{"formula": "additional O atom in a-TaB₂", "case": "in one cell, at the most stable site, with nearby atoms B 1.43, Ta 2.07, Ta 2.12, Ta 2.31 Å away", "xc": "r2SCAN", "remark": "a learned potential made the glass", "lowest of the three normal-mode frequencies of oxygen in a rigid host [1/cm]": 365, "second-highest of the three vibrational frequencies of O in the frozen host [1/cm]": 557, "vibrational frequency ν_max of O (highest of 3 modes, fixed host) [1/cm]": 751}
{"formula": "interstitial O in the subsurface region of the Si-terminated h-MoSi₂(101̄1) surface", "case": "1.4 O/nm², most stable site at a depth of 2.15–4.3 Å", "xc": "rev-vdW-DF2", "lowest of the three O normal-mode frequencies in a rigid host [1/cm]": 309, "O vibrational frequency (second highest of three modes, frozen lattice) [1/cm]": 606, "vibrational wavenumber of O in the frozen host (highest of its three modes) [1/cm]": 712}
{"formula": "O absorbed interstitially just under the (101̄1) surface of Ru", "case": "1.5 O/nm², most stable site at a depth of 2.15–4.3 Å", "xc": "rev-vdW-DF2", "lowest of the three O normal-mode frequencies in a rigid host [1/cm]": 592, "O vibrational frequency (second highest of three modes, frozen lattice) [1/cm]": 611, "vibrational wavenumber of O in the frozen host (highest of its three modes) [1/cm]": 712}
{"formula": "additional O atom in a-Zr₄₁Si₁₁N₄₈", "case": "in one cell, at the most stable site, with nearby atoms Si 1.71, Zr 2.16, Zr 2.17 Å away", "xc": "r2SCAN", "remark": "a most stable site has a host atom moved to another place, and a lower one may have been missed; a learned potential made the glass", "lowest of the three normal-mode frequencies of oxygen in a rigid host [1/cm]": 389, "second-highest of the three vibrational frequencies of O in the frozen host [1/cm]": 436, "vibrational frequency ν_max of O (highest of 3 modes, fixed host) [1/cm]": 629}
{"formula": "O absorbed interstitially just under the (111) surface of Ir", "case": "O coverage 15.5 atoms/nm² (9 per cell), most weakly bound atom at its most stable subsurface site within 2.15 Å of the surface, the rest staying adsorbed", "xc": "rev-vdW-DF2", "remark": "metastable, as a structure with a displaced host atom lies lower", "lowest of the three O normal-mode frequencies in a rigid host [1/cm]": 670, "O vibrational frequency (second highest of three modes, frozen lattice) [1/cm]": 683, "vibrational wavenumber of O in the frozen host (highest of its three modes) [1/cm]": 761}